Computed values

| Compound | Space group | System | Theory | Remark | Result |
|---|---|---|---|---|---|
| Ba3Ti3O6(BO3)2 | P-62m | - | DD-r2SCANH with spin-orbit coupling | - | minimum direct energy gap less the fundamental gap with the dielectric-dependent hybrid DD-r²SCANH 0.44 eV |
| HgCd3Ga4As4S4 | Pm | wavelength: 530, thickness: 600, diameter: 10, bias: 0.5, gap: HSE06, bands: semilocal | HSE06, with r2SCAN's spin-orbit correction | - | theoretical energy gap of the photodiode's absorbing layer 1.36 eV |
| Mg<sub>4</sub>NiO<sub>5</sub> | C2/m | - | r2SCAN+U | the magnetic order is undecided | net magnetization 0.2 Bohr magnetons per atom |
| Rh3Ge2Sb | P6/mmm | - | vdW-DF-cx | - | mean atomic volume 17 A^3/atom |
| Cd<sub>3</sub>Sb<sub>2</sub>O<sub>8</sub>(101) surface | I4<sub>1</sub>/a | - | r2SCAN | - | surface energy γ 1.0 J/m² |
| ordered Na<sub>3</sub>BiMgHg<sub>0.5</sub>Cd<sub>0.5</sub>O<sub>6</sub> | P2 | - | r2SCAN | - | shear modulus 51 GPa; modulus of elasticity 129 GPa |
| GeAs<sub>2</sub>Te<sub>4</sub>(10-1) surface | C2/m | - | r2SCAN+rVV10 | - | surface energy γ 0.3 J/m² |
| Mg2Ti3Rh2AuIn3 | I-4m2 | - | r2SCAN | - | mean atomic volume 18 A^3/atom |
| Mg<sub>3</sub>Rh<sub>4</sub>Al | R-3m | - | r2SCAN | - | r2SCAN resistivity of a square wire of width 8 nm at 300 K, including any spin-orbit correction 16.2 μΩ-cm; Drude momentum relaxation time of electrons at 300 K in r2SCAN, with any spin-orbit coupling correction included 26.3 fs; phonon-limited resistivity at 77 K from the Ziman formula (r2SCAN, including any spin-orbit correction) 0.71 μΩ-cm; plasma frequency (r2SCAN, with any SOC correction) 6.35 eV; d ln ρ<sub>e</sub>-ph/dT at T = 300 K (r2SCAN, SOC-corrected where applicable) 0.367 % per K; ratio of worst-direction to best-direction resistivity in r2SCAN, after any SOC correction 1.09 |
| ordered Sr<sub>1.5</sub>Ca<sub>1.5</sub>Sn<sub>0.5</sub>Ge<sub>0.5</sub>S<sub>4</sub> | R3m | - | r2SCAN+rVV10 | - | mean atomic volume 25 A^3/atom |
| ClO<sub>3</sub>F(01-12) surface | R3m | - | r2SCAN+rVV10 | - | surface energy γ 0.1 J/m² |
| BiTiWO<sub>6</sub> | R3 | - | r2SCAN, from the optical spectrum | - | plasma frequency ω<sub>p</sub> of the free electrons 3.31 eV |
| Sc2Cu2In | P4/mbm | - | r2SCAN | - | ΔH<sub>f</sub> -0.4 eV/atom |
| GaAlTe2 | R3m | temperature: 300 | r2SCAN+rVV10 | - | r2SCAN Boltzmann-transport lattice thermal conductivity κ<sub>l</sub> along the best-conducting direction at 300 K 18.57 W m-1 K-1; isotropic average of the lattice thermal conductivity tensor at 300 K without isotopic disorder (phonon Boltzmann equation, r2SCAN meta-GGA) 13.60 W m-1 K-1; 4-phonon to total scattering rate ratio for heat-carrying modes (phonon BTE, r2SCAN, 300 K) 11.1 %; κ-weighted median phonon MFP (r2SCAN, BTE, 300 K) 99.7 nm; r2SCAN phonon thermal conductivity in the a direction at 300 K from Boltzmann transport theory 18.57 W m-1 K-1; phonon thermal conductivity along b at 300 K from r²SCAN Boltzmann transport calculations 18.57 W m-1 K-1 |
| RaSiO<sub>3</sub> | P-1 | temperature: 300 | r2SCAN | - | c-axis lattice thermal conductivity at 300 K from the Boltzmann transport equation with r2SCAN 0.80 W m-1 K-1 |
| Ca<sub>3</sub>Cr<sub>2</sub>O<sub>8</sub> | C2/c | - | PBEsol | - | maximum on-site magnetic moment 0.71 μ_B; net magnetization 0.15 T; absolute value of the spin polarization at E<sub>F</sub> 100 %; ferromagnetic stabilization energy relative to the lowest competing magnetic order 10 meV per magnetic atom |